Simulation summary

At the LAK with a full core hole on r2SCAN geometries level, an O atom (neighbours Ga at 1.84 Å (which has 4 O), Zn at 2.05 Å (4 O), Zn at 2.14 Å (4 O), Zn at 2.21 Å (5 O)) in low-density amorphous InGaZnO4 (5.53 g/cm³) (no defects, quench #5, broadening = 1 eV, energy calibrated to expt. ZnO peak) (remark: not checked against measurements; a learned potential made the glass) shows an absolute height of the 1st of 3 peaks in the oxygen K-edge absorption spectrum of 0.86 Mb, an O K-edge XAS intensity at the top of peak 2 of 3 (as a cross section) of 0.83 Mb and a peak absorption cross section σ_peak at the oxygen K edge (3rd peak out of 3) of 0.34 Mb.
At the r2SCAN with a full core hole level, an O atom (neighbours Ga at 1.95 Å (which has 6 O), Ga at 1.96 Å (5 O), In at 2.14 Å (6 O), Ga at 2.27 Å (5 O)) in In-Ga-O in the amorphous phase (In:Ga at. ratio 2:1) (no defects, quench #2, broadening = 1 eV, energy calibrated to expt. ZnO peak) (remark: not checked against measurements; a learned potential made the glass) shows an absolute height of the 1st of 2 peaks in the oxygen K-edge absorption spectrum of 0.99 Mb and an O K-edge XAS intensity at the top of peak 2 of 2 (as a cross section) of 0.93 Mb.